Calculated properties

We ran PBEsol on orthorhombic OsRhPtNi in Pmmm and found that its theoretical density is 17.05 g/cm³, its mean nearest-neighbour distance is 2.652 Å, its a-axis lattice constant is 3.735 Å, its b is 3.764 Å, its length of lattice vector c is 3.788 Å and its average distance from the Os site to its 12 nearest neighbors is 2.661 Å.
We ran r2SCAN on Mg4Hf4Cu3AgCd4 in P-43m and found that its theoretical density is 8.804 g/cm³, its mean nearest-neighbour distance is 2.855 Å, its a-axis lattice constant is 6.650 Å and its average distance from the Cd site to its 8 nearest neighbors is 2.880 Å.
When orthorhombic Mo2RhAg5 in Amm2 is calculated with r2SCAN, the theoretical density is 10.55 g/cm³, the mean nearest-neighbour distance is 2.690 Å, the a-axis lattice constant is 4.551 Å, the b is 5.522 Å, the length of lattice vector c is 10.45 Å and the average distance from the Ag site to its 12 nearest neighbors is 2.868 Å.
When Pt4NiAg in P4/mmm (spins alternating (100) planes) is calculated with r2SCAN, the theoretical density is 17.60 g/cm³ and the mean nearest-neighbour distance is 2.677 Å.
We ran HSE06+D3 on monoclinic LiSbO2 in P2_1/m and found that its theoretical density is 4.658 g/cm³, its mean nearest-neighbour distance is 1.921 Å, its a-axis lattice constant is 5.182 Å, its b is 4.035 Å, its length of lattice vector c is 5.936 Å and its conventional unit-cell parameter β is 112.6 °.
When orthorhombic ZnSiSbP in I2_12_12_1 is calculated with PBEsol, the theoretical density is 4.513 g/cm³, the mean nearest-neighbour distance is 2.389 Å, the a-axis lattice constant is 5.630 Å, the b is 5.727 Å, the length of lattice vector c is 11.24 Å and the average distance from the P site to its 4 nearest neighbors is 2.353 Å.
When tetragonal NbIrAgAl in P4_2/mmc is calculated with r2SCAN, the theoretical density is 10.95 g/cm³, the mean nearest-neighbour distance is 2.754 Å, the a-axis lattice constant is 4.670 Å, the length of lattice vector c is 5.842 Å and the average distance from the Ag site to its 14 nearest neighbors is 2.934 Å.
We ran r2SCAN on Zr4CN3 in Cmmm and found that its theoretical density is 7.054 g/cm³, its mean nearest-neighbour distance is 2.301 Å, its a-axis lattice constant is 6.537 Å, its b is 9.240 Å, its length of lattice vector c is 3.266 Å and its average distance from the Zr site to its 6 nearest neighbors is 2.310 Å.
We ran PBEsol on tetragonal LuBiK2F8 in P4/mmm and found that its theoretical density is 5.529 g/cm³, its mean nearest-neighbour distance is 2.375 Å, its a-axis lattice constant is 3.862 Å, its length of lattice vector c is 24.74 Å and its average distance from the Bi site to its 8 nearest neighbors is 2.356 Å.
When cubic CoTiF6 in Fm-3m is calculated with PBEsol, the theoretical density is 3.201 g/cm³, the mean nearest-neighbour distance is 1.889 Å, the a-axis lattice constant is 7.709 Å and the average distance from the Co site to its 6 nearest neighbors is 1.978 Å.
When CrSiS3 in R-3 is calculated with r2SCAN+rVV10 (remark: not the ground state), the theoretical density is 3.100 g/cm³, the mean nearest-neighbour distance is 2.206 Å, the a-axis lattice constant is 5.921 Å, the length of lattice vector c is 18.66 Å and the average distance from the S site to its 3 nearest neighbors is 2.349 Å.
When Ag3TaSeTe3 in R3m is calculated with PBEsol, the theoretical density is 7.864 g/cm³, the mean nearest-neighbour distance is 2.645 Å, the a-axis lattice constant is 12.07 Å, the length of lattice vector c is 4.853 Å and the average distance from the Ag site to its 5 nearest neighbors is 2.889 Å.
When trigonal MnZnS2 in P3m1 (spins alternating (10-10) planes) is calculated with r2SCAN, the theoretical density is 3.729 g/cm³ and the mean nearest-neighbour distance is 2.349 Å.
When tetragonal YPd5S in P4/mmm is calculated with r2SCAN, the theoretical density is 9.333 g/cm³, the mean nearest-neighbour distance is 2.600 Å, the a-axis lattice constant is 4.068 Å, the length of lattice vector c is 7.022 Å and the average distance from the S site to its 8 nearest neighbors is 2.490 Å.
We ran r2SCAN on tetragonal TaAg2Al5 in I4/mmm and found that its theoretical density is 6.785 g/cm³, its mean nearest-neighbour distance is 2.711 Å, its a-axis lattice constant is 3.878 Å, its length of lattice vector c is 17.30 Å and its average distance from the Ag site to its 12 nearest neighbors is 2.925 Å.
We ran PBEsol on tetragonal Ta2OsIr2NiZn2 in P-4m2 and found that its theoretical density is 16.33 g/cm³, its mean nearest-neighbour distance is 2.640 Å, its a-axis lattice constant is 4.134 Å, its length of lattice vector c is 6.702 Å and its average distance from the Os site to its 12 nearest neighbors is 2.758 Å.
We ran r2SCAN on rhombohedral Sc4RhAu2Ga in R-3m and found that its theoretical density is 8.337 g/cm³, its mean nearest-neighbour distance is 2.826 Å, its a-axis lattice constant is 4.727 Å, its length of lattice vector c is 23.05 Å and its average distance from the Rh site to its 8 nearest neighbors is 2.841 Å.
When tetragonal MnPd8 in I4/mmm is calculated with r2SCAN, the theoretical density is 11.22 g/cm³, the mean nearest-neighbour distance is 2.741 Å, the a-axis lattice constant is 8.298 Å, the length of lattice vector c is 3.897 Å and the average distance from the Mn site to its 12 nearest neighbors is 2.745 Å.
When monoclinic ScYSe3 in P2_1/m is calculated with PBEsol, the theoretical density is 4.798 g/cm³, the mean nearest-neighbour distance is 2.681 Å, the a-axis lattice constant is 6.604 Å, the b is 3.946 Å, the length of lattice vector c is 9.975 Å and the conventional unit-cell parameter β is 99.07 °.
When cubic RuSn2 in Fm-3m is calculated with r2SCAN, the theoretical density is 8.835 g/cm³, the mean nearest-neighbour distance is 2.744 Å, the a-axis lattice constant is 6.337 Å and the average distance from the Ru site to its 8 nearest neighbors is 2.744 Å.
We ran HSE06 on RbNbO3 in R3m and found that its theoretical density is 5.486 g/cm³, its mean nearest-neighbour distance is 2.050 Å, its a-axis lattice constant is 5.774 Å, its length of lattice vector c is 7.120 Å and its average distance from the Rb site to its 12 nearest neighbors is 2.897 Å.
We ran PBEsol on rhombohedral Sc4IrCoPt2 in R-3m and found that its theoretical density is 10.40 g/cm³, its mean nearest-neighbour distance is 2.744 Å, its a-axis lattice constant is 4.526 Å, its length of lattice vector c is 22.18 Å and its average distance from the Pt site to its 8 nearest neighbors is 2.772 Å.
When cubic Pt2CuZn in Fm-3m is calculated with PBEsol, the theoretical density is 15.94 g/cm³, the mean nearest-neighbour distance is 2.599 Å, the a-axis lattice constant is 6.003 Å and the min. NN distance for Pt is 2.599 Å.
We ran PBEsol on tetragonal FeNiZn4Cd2 in P4/mmm and found that its theoretical density is 8.729 g/cm³, its mean nearest-neighbour distance is 2.719 Å, its a-axis lattice constant is 5.443 Å, its length of lattice vector c is 3.857 Å and its average distance from the Fe site to its 12 nearest neighbors is 2.726 Å.